When a substitutional P impurity at the Se site (next to 3 Mg and 1 Zn) in ZnCd$_{2}$MgSe$_{4}$ (space group P3m1, no. 156) (1 in 16) is calculated with r2SCAN meta-GGA, the unit-cell parameter a is 4.199 Å, the unit cell dimension c is 13.92 Å, the mean distance between the dopant and its 4 nearest neighbours is 2.473 Å and the lattice volume change on a per-atom basis is -0.339 %.

We ran MACE-MPA-0 (machine-learned potential) on the (100) surface plane of Ni$_{4}$Pt$_{4}$Co (space group I4/mmm, no. 139) (7.9 Å film) and found that its surface energy σ is 2.12 J/m².

When the (11-20) surface plane of SrGeF$_{6}$ (space group R-3m, no. 166) (7.1 Å film) is calculated with optB88-vdW, the ionization potential is 9.43 eV.

When a substitutional C impurity at the B site in YCaB$_{2}$O$_{6}$ (space group R-3, no. 148) (1 in 8) is calculated with r2SCAN meta-GGA, the substitution energy is 0.65 eV.

When the (001) surface plane of InSc$_{2}$N (space group Cmcm, no. 63) (11.2 Å film) is calculated with DFT (PBEsol), the surface energy σ is 1.14 J/m².

We ran WC on GaAl3N3As (space group Pm) and found that its calculated bandgap is 0.00 eV.

When the (11-20) surface of NaIBr2 (space group P63/mmc) (4.6 Å film) is calculated with DFT-LDA, the calculated bandgap is 1.73 eV.

We ran Hartree-Fock on a neutral Rb vacancy in RbBC$_{4}$N$_{4}$ (space group I4$_{1}$/a, no. 88) (40-atom cell) and found that its calculated widest gap in the density of states around E$_{F}$ is 7.289 eV and its calculated highest occupied to lowest unoccupied eigenvalue gap is 6.116 eV.